First-principles data

crystal  symmetry  system  method  remark  result
baddeleyite-type HfO2  -  H-W pair (H_i–W_Hf), charge +1, spin 1, about C1 symmetry, nucleus: O with 1 H at 0.98 Å, 1 W at 2.15 Å and 2 Hf at 2.20 to 2.25 Å, 2.15 Å from the atom with the most spin  HSE06  -  isotropic hyperfine interaction with the oxygen-17 nucleus 3.91 MHz; anisotropic ¹⁷O hyperfine coupling constant b (A∥ = a + 2b) 0.98 MHz; nuclear quadrupole coupling constant of ¹⁷O -5.96 MHz; EFG asymmetry parameter η 0.61; Voronoi spin population of the atom 0.042 electrons; integrated s spin density inside the atomic PAW sphere -0.001 electrons
monoclinic ZrO2  -  Ti-F pair (Ti_Zr–F_O), charge -1, spin 1, on the O site with 3 Zr at a mean 2.09 Å, about C1 symmetry, nucleus: O with 3 Zr at 2.11 to 2.22 Å and 1 Ti at 2.18 Å, 2.18 Å from the atom with the most spin  r2SCAN on HSE06 geometries  in a test radical the isotropic part was over 25% off the all-electron value  isotropic hyperfine interaction with the oxygen-17 nucleus -0.33 MHz; anisotropic ¹⁷O hyperfine coupling constant b (A∥ = a + 2b) -1.62 MHz
alpha-Al2O3  R-3c  O-La pair (O_i–La_Al), charge +2, spin 1, about C1 symmetry, nucleus: O with 1 O at 1.32 Å, 2 Al at 1.88 to 2.11 Å and 1 La at 2.60 Å, 5.15 Å from the atom with the most spin  DD-PBE0 on HSE06 geometries  -  isotropic hyperfine interaction with the oxygen-17 nucleus -14.8 MHz; anisotropic ¹⁷O hyperfine coupling constant b (A∥ = a + 2b) -27.9 MHz; nuclear quadrupole coupling constant of ¹⁷O -15.2 MHz; Voronoi spin population of the atom 0.287 electrons
HfZrO4  Pc  W-Ga pair (W_Hf–Ga_Hf), polar orthorhombic phase, Hf and Zr in alternate (001) planes, charge -2, spin 3/2, about C1 symmetry, nucleus: O with 1 Hf at 2.03 Å and 2 Zr at 2.03 to 2.15 Å, 2.86 Å from the atom with the most spin  DD-PBE0 on HSE06 geometries  -  isotropic hyperfine interaction with the oxygen-17 nucleus -8.59 MHz; anisotropic ¹⁷O hyperfine coupling constant b (A∥ = a + 2b) -0.92 MHz; nuclear quadrupole coupling constant of ¹⁷O 0.83 MHz; Voronoi spin population of the atom 0.035 electrons
hexagonal GeO2  -  Y atom occupying a Ge lattice site, charge +1, spin 1, about C1 symmetry, nucleus: O with 2 Ge at 1.75 to 1.76 Å, 5.36 Å from the atom with the most spin  PBEsol on HSE06 geometries  a lower, rearranged state exists; the ground state is unsure  isotropic hyperfine interaction with the oxygen-17 nucleus -6.96 MHz; anisotropic ¹⁷O hyperfine coupling constant b (A∥ = a + 2b) -2.95 MHz; nuclear quadrupole coupling constant of ¹⁷O -7.04 MHz; Voronoi spin population of the atom 0.036 electrons
monoclinic Ga2O3  -  Mg-In pair (Mg_Ga–In_Ga), charge +1, spin 1, on the Ga site with 6 O at a mean 2.00 Å and the Ga site with 6 O at a mean 2.00 Å, about C1 symmetry, nucleus: O with 2 Ga at 1.91 to 2.10 Å and 1 Mg at 2.12 Å, 3.17 Å from the atom with the most spin  HSE06  -  isotropic hyperfine interaction with the oxygen-17 nucleus -26.4 MHz; anisotropic ¹⁷O hyperfine coupling constant b (A∥ = a + 2b) -64.6 MHz; nuclear quadrupole coupling constant of ¹⁷O -14.0 MHz; EFG asymmetry parameter η 0.43; Voronoi spin population of the atom 0.874 electrons; integrated s spin density inside the atomic PAW sphere 0.013 electrons
ZnO  -  vacancy-S pair (V_Zn–S_O), charge -1, spin 1/2, about Cs symmetry, nucleus: O with 3 Zn at 1.90 Å, 2.99 Å from the atom with the most spin  DD-PBE0 on HSE06 geometries  this charge is never the stable one  isotropic hyperfine interaction with the oxygen-17 nucleus -19.8 MHz; anisotropic ¹⁷O hyperfine coupling constant b (A∥ = a + 2b) -16.6 MHz; nuclear quadrupole coupling constant of ¹⁷O 2.69 MHz; Voronoi spin population of the atom 0.100 electrons
hafnon (HfSiO4)  -  H-Al pair (H_i–Al_Si), charge -1, spin 1/2, about C1 symmetry, nucleus: O with 1 Al at 1.74 Å and 2 Hf at 2.04 to 2.15 Å, 2.13 Å from the atom with the most spin  DD-PBE0 on HSE06 geometries  this charge is never the stable one  isotropic hyperfine interaction with the oxygen-17 nucleus -39.4 MHz; anisotropic ¹⁷O hyperfine coupling constant b (A∥ = a + 2b) -9.55 MHz; nuclear quadrupole coupling constant of ¹⁷O 1.42 MHz; Voronoi spin population of the atom 0.054 electrons
cubic In2O3  -  Zn-Mg pair (Zn_In–Mg_In), charge -1, spin 1/2, on the In site with 6 O at a mean 2.18 Å and the In site with 6 O at a mean 2.19 Å, about C1 symmetry, nucleus: O with 1 Zn at 2.10 Å, 1 Mg at 2.12 Å and 2 In at 2.14 to 2.20 Å, 2.87 Å from the atom with the most spin  DD-PBE0 on HSE06 geometries  this charge is never the stable one  isotropic hyperfine interaction with the oxygen-17 nucleus -6.44 MHz; anisotropic ¹⁷O hyperfine coupling constant b (A∥ = a + 2b) -6.89 MHz; nuclear quadrupole coupling constant of ¹⁷O -2.54 MHz; Voronoi spin population of the atom 0.039 electrons
MgO  -  H-Ti pair (H_i–Ti_Mg), charge -1, spin 1, about C3v symmetry, nucleus: O with 6 Mg at 2.07 to 2.13 Å, 4.72 Å from the atom with the most spin, mean of 6 alike  HSE06  -  isotropic hyperfine interaction with the oxygen-17 nucleus -0.28 MHz; anisotropic ¹⁷O hyperfine coupling constant b (A∥ = a + 2b) -0.12 MHz; nuclear quadrupole coupling constant of ¹⁷O 0.62 MHz; EFG asymmetry parameter η 0.04; Voronoi spin population of the atom 0.001 electrons
low quartz (SiO2)  -  Zr-N pair (Zr_Si–N_O), charge +2, spin 1/2, about C1 symmetry, nucleus: O with 2 Si at 1.58 to 1.64 Å, 2.75 Å from the atom with the most spin  HSE06  -  isotropic hyperfine interaction with the oxygen-17 nucleus -4.61 MHz; anisotropic ¹⁷O hyperfine coupling constant b (A∥ = a + 2b) -4.07 MHz; nuclear quadrupole coupling constant of ¹⁷O -5.39 MHz; EFG asymmetry parameter η 0.09; Voronoi spin population of the atom 0.021 electrons; integrated s spin density inside the atomic PAW sphere 0.001 electrons